Compound	Space group	Functional	Magnetic moment per atom [Bohr magnetons per atom]
indium germanide In<sub>5</sub>Ge<sub>3</sub>	P-1	r2SCAN	0.00